Simulation summary

With PBEsol, we obtain for rhombohedral Mg5HgSSe5 (No. 146) a formation energy of -1.1 eV per atom.

With OFR2, we obtain for V2P (Pnma) a formation energy of -0.8 eV per atom.

With PET-OMat-S (machine-learned potential), we obtain for tetragonal V7Ge (No. 139) a formation energy of -0.1 eV per atom.

With PBEsol, we obtain for rhombohedral LuKO2 (No. 166) a formation energy of -2.6 eV per atom.

Calculations on tetragonal CaCdGa3 (No. 119) with PET-MAD-S 1.6 (machine-learned potential) yield a formation energy of -0.4 eV per atom.

Calculations on orthorhombic NbIr2Co (No. 38) with LDA (remark: doubtful: it includes the strain energy of another functional's geometry) yield a formation energy of -0.5 eV per atom.

Calculations on orthorhombic Mn5Al (No. 65) with PBEsol yield a formation energy of -0.1 eV per atom.

Calculations on monoclinic Al2Se3S2 (No. 8) with PBEsol+D3 (remark: doubtful: it includes the strain energy of another functional's geometry) yield a formation energy of -0.7 eV per atom.

Calculations on FeBiO4 (I41/a) with HSE06 (remark: doubtful) yield a formation energy of -1.0 eV per atom.

Calculations on tetragonal Ca2MgAsN (No. 123) with HSE06 yield a formation energy of -1.0 eV per atom.

Calculations on LaCdAg3Si2 (Amm2) with N12 (remark: doubtful: it includes the strain energy of another functional's geometry) yield a formation energy of -0.4 eV per atom.

With PBEsol, we obtain for In2B4PSb5 (Cm) a formation energy of 0.4 eV per atom.

With PBEsol, we obtain for monoclinic ordered Hf2IrAs0.75P0.25 (No. 8) a formation energy of -1.0 eV per atom.

Calculations on tetragonal ordered Sn0.5Ge0.5As (No. 122) with OFR2 yield a formation energy of 0.2 eV per atom.

With PBEsol, we obtain for orthorhombic InCrFBrCl (No. 25) (FM spin arrangement) a formation energy of -1.2 eV per atom.

With LDA, we obtain for tetragonal YSc2Ga2N5 (No. 139) (remark: doubtful: it includes the strain energy of another functional's geometry) a formation energy of -1.6 eV per atom.

With HSE06, we obtain for tetragonal Hf4PtGa (No. 97) (remark: doubtful: it includes the strain energy of another functional's geometry) a formation energy of -0.6 eV per atom.

Calculations on monoclinic TiPt2SSe5 (No. 8) with HSE06+D3(BJ) (remark: doubtful: it includes the strain energy of another functional's geometry) yield a formation energy of -0.7 eV per atom.

Calculations on In4BAs3Sb2 (R3m) with PET-OMat-S (machine-learned potential) yield a formation energy of 0.0 eV per atom.

Calculations on tetragonal YHg2Al2 (No. 139) with LDA yield a formation energy of -0.5 eV per atom.

With HSE06+D3(BJ), we obtain for monoclinic Ta4ReSe10 (No. 8) (remark: doubtful: it includes the strain energy of another functional's geometry) a formation energy of -0.9 eV per atom.

With vdW-DF-C09, we obtain for cubic TaMoNiAl (No. 216) a formation energy of -0.1 eV per atom.

Calculations on monoclinic PbSn2MgS4 (No. 10) with HSE06 (remark: doubtful: it includes the strain energy of another functional's geometry) yield a formation energy of -0.6 eV per atom.

Calculations on tetragonal CoPt3 (No. 129) with r2SCAN-L (remark: doubtful: it includes the strain energy of another functional's geometry) yield a formation energy of 0.0 eV per atom.

With LDA, we obtain for trigonal ordered In0.5Al0.5P (No. 156) a formation energy of -0.4 eV per atom.

With SevenNet-l3i5+D3(BJ) (machine-learned potential), we obtain for orthorhombic ZnAl2O4 (No. 63) a formation energy of -2.5 eV per atom. Measurements on ZnAl2O4 (cubic, Fd-3m) find a formation enthalpy of -2071.1 kJ/mol (298 K).

Calculations on LiLaSe2 (R-3m) with PBEsol yield a formation energy of -1.7 eV per atom.

Calculations on orthorhombic ordered Mo0.75W0.25Te2 (No. 44) with MS2 (remark: doubtful: it includes the strain energy of another functional's geometry) yield a formation energy of -0.3 eV per atom.

Calculations on PtSbSe (P213) with MS-PBEl yield a formation energy of -0.4 eV per atom.

With r2SCAN+SOC, we obtain for tetragonal BaIn6Sn2 (No. 123) a formation energy of -0.2 eV per atom.

With PET-MAD-S 1.6 (machine-learned potential), we obtain for Ag2SrSnSe4 (I-42m) a formation energy of -0.8 eV per atom.

Calculations on cubic MnCo2Pb (No. 225) with rSCAN yield a formation energy of 0.1 eV per atom.